Simulation summary

With rev-vdW-DF2, we obtain for a 2D form of GeBi2Te4 (R-3m, #166) (1 layer) an electron affinity of 4.36 eV.
Calculations on a (0 0 1)-oriented surface of CoSbS (cobalt antimony sulfide) (P213, #198) (8.8 Å film) with GGA-PBE yield an electron affinity of 4.59 eV.
With r²SCAN, we obtain for a Rb2CaH4(0 0 1) slab (I4/mmm, #139) (21.9 Å film) an electron affinity of 0.60 eV.
Calculations on a 2D form of Sn2Pt2S7Se (Cm, #8) (1 layer) with HSE06@PBE (remark: doubtful) yield an electron affinity of 4.47 eV.
Calculations on the (100) surface of SnSi2CGe2 (Imm2) (3.6 Å film) with optB88-vdW yield an electron affinity of 3.95 eV.
With HSE06@PBE, we obtain for the (11-20) surface of KBiS2 (R-3m) (4.2 Å film) an electron affinity of 1.90 eV.
Calculations on a 2D form of Sc2Ge2S5 (P-3m1, #164) (2 layers) with LDA yield an electron affinity of 5.33 eV.
With r2SCAN+D4, we obtain for a 2D form of Bi3SbS2Te4 (Cm, #8) (2 layers) (remark: doubtful) an electron affinity of 4.29 eV.
With r2SCAN+D3(BJ)-ATM, we obtain for a sheet of Bi3SbTe6 (Cm) (2 layers) (remark: doubtful) an electron affinity of 4.27 eV.
Calculations on a 2D form of 6R-lead(II) iodide (3 layers) with r2SCAN+rVV10 yield an electron affinity of 3.74 eV.
Calculations on a V4GaS8(0 0 1) slab (F-43m, #216) (4.9 Å film) with GGA-PBE yield an electron affinity of 5.10 eV.
Measurements on AlAs (zincblende, F-43m) find an electron affinity of 3.51 eV (298 K). Calculations on a SC16 aluminum arsenide(0 0 1) slab (13.9 Å film) with r²SCAN yield an electron affinity of 4.11 eV.